Cu2RuO4 (space group P2/m) / r2SCAN / spin polarization ratio at the Fermi energy (absolute value): 11 %
La₃ScGe₃ (space group #64) / r2SCAN (remark: the magnetic order is undecided) / spin polarization ratio at the Fermi energy (absolute value): 7 % / energy of the lowest non-ferromagnetic order relative to the ferromagnetic state: 1 meV per magnetic atom
Cu2NbO3 (space group Pca21) / r2SCAN (remark: the magnetic order is undecided) / spin polarization ratio at the Fermi energy (absolute value): 58 % / energy of the lowest non-ferromagnetic order relative to the ferromagnetic state: 0.0 meV per magnetic atom
CrC₃O₆ (space group #2) / r2SCAN+U+rVV10 (remark: the magnetic order is undecided) / spin polarization ratio at the Fermi energy (absolute value): 2 %
Zr2VAl3 (space group P63/mmc) / r2SCAN / spin polarization ratio at the Fermi energy (absolute value): 53 % / energy of the lowest non-ferromagnetic order relative to the ferromagnetic state: 185 meV per magnetic atom
Ru₃O₄ (space group #10) / r2SCAN / spin polarization ratio at the Fermi energy (absolute value): 5 %
Co₂Sb₂Se₅ (space group #31) / r2SCAN+rVV10 / spin polarization ratio at the Fermi energy (absolute value): 55 %
SnC (space group P-3m1) / r2SCAN+rVV10 (remark: the magnetic order is undecided) / spin polarization ratio at the Fermi energy (absolute value): 9 %
CrVTe₄ (space group #10) / r2SCAN+rVV10 / spin polarization ratio at the Fermi energy (absolute value): 71 %
AgCu2PO4 (space group P1) / r2SCAN+rVV10 (remark: the magnetic order is undecided) / spin polarization ratio at the Fermi energy (absolute value): 2 % / energy of the lowest non-ferromagnetic order relative to the ferromagnetic state: -9.1 meV per magnetic atom